Within HSE06, Ga2Cu4ZrSc (space group P-6m2, #187) (remark: doubtful: it includes the strain energy of another functional's geometry) is found to have a formation energy of -0.38 eV/atom.